DFT results

Within SevenNet-0 (machine-learned potential), Li$_2$SbNbO$_6$ (space group Amm2, No. 38) is found to have a lowest zone-center optical phonon frequency (negative if imaginary) of 51.14 cm-1.
HfWC (space group P3m1, No. 156) was studied in r2SCAN, where its lowest zone-center optical phonon frequency (negative if imaginary) equals 118.0 cm-1.
Within PBE, monoclinic aluminum niobate is found to have a lowest zone-center optical phonon frequency (negative if imaginary) of 118.9 cm-1.
Within MACE-MPA-0 (machine-learned potential), GeTeS4 (space group Cmmm) is found to have a lowest zone-center optical phonon frequency (negative if imaginary) of -88.32 cm-1.
Within PET-OMat-S+D3(BJ) (machine-learned potential), In$_3$Ga$_2$AlSb$_6$ (space group P3m1, No. 156) is found to have a lowest zone-center optical phonon frequency (negative if imaginary) of 19.14 cm-1.
TaNiSi (space group F-43m) was studied in optB88-vdW, where its lowest zone-center optical phonon frequency (negative if imaginary) equals 226.5 cm-1.
ordered Cd$_{0.5}$Hg$_{0.5}$S (space group R3m, No. 160) (ε_[11$\bar{2}$0] = -0.5%, uniaxial) was studied in WC, where its lowest zone-center optical phonon frequency (negative if imaginary) equals 31.52 cm-1.
Sn$_5$Si$_7$ (space group P3m1, No. 156) was studied in MACE-MPA-0 (machine-learned potential), where its lowest zone-center optical phonon frequency (negative if imaginary) equals 34.10 cm-1.